Simulation summary

Q: What does r2SCAN+rVV10 give for single Sr atom on freestanding pristine monolayer 1H-WS2 (at its landing site) (remark: the spin state depends on the k-mesh)?
A: The Hirshfeld moment of Sr is 0.68 μB and the net spin moment is 2 μB.